Simulation summary

Formula  Case  Functional  Remark  Thermodynamic threshold (T = 0 K) [eV]
gas-phase dissociative electron attachment e⁻ + NEtMe2 → (CH3)2NCHCH3⁻ + H  parent molecule: ethyldimethylamine  ωB97M-V//ωB97X-D3(BJ)  not checked against measurements  4.19
the gas-phase dissociative ionization e⁻ + Co(SiH3) → Co + SiH3⁺ + 2 e⁻  -  ωB97M-V//ωB97X-D3(BJ)  not checked against measurements  10.65
electron-impact fragmentation of CH$_3$I gas into the cation CH$_3$⁺ and the atomic anion I⁻  -  r²SCAN-D4//ωB97X-D3(BJ)  not checked against measurements  9.36
the gas-phase ion-pair formation e⁻ + IrCl3Br → IrCl2Br⁺ + Cl⁻ + e⁻  -  r²SCAN-D4//ωB97X-D3(BJ)  not checked against measurements; a ground state's spin is unsure  8.15
the gas-phase dissociative electron attachment e⁻ + HfCl2(NEt2) → HfCl2⁻ + NEt2  -  PBE0-D3(BJ)//ωB97X-D3(BJ)  not checked against measurements  2.80
the gas-phase dissociative electron attachment e⁻ + GeF2Br2 → GeFBr2 + F⁻  -  B2GP-PLYP-D3(BJ)//ωB97X-D3(BJ)  not checked against measurements  1.70
dissociative electron attachment to gas-phase SiF(NH$_2$) forming NH$_2$⁻ and SiF  -  ωB97M-V//ωB97X-D3(BJ)  not checked against measurements  4.02
the gas-phase dissociative ionization e⁻ + Al(NMe2)3 → Al(NMe2)2⁺ + NMe2 + 2 e⁻  -  B2GP-PLYP-D3(BJ)//ωB97X-D3(BJ)  not checked against measurements  10.18